DFT results

monoclinic HfO2 in P21/c, Mn on Hf's site, charge -2, 5 unpaired electrons; HSE06; Mn–O distance (4th nearest O atom) 2.23 Å; Mn–O stretching force constant for the 4th nearest O atom 1.1 eV/Å²; Mn–O distance (5th nearest O atom) 2.32 Å; Mn–O stretching force constant for the 5th nearest O atom -0.3 eV/Å²; Mn–O distance (6th nearest O atom) 2.32 Å; Mn–O stretching force constant for the 6th nearest O atom -0.1 eV/Å²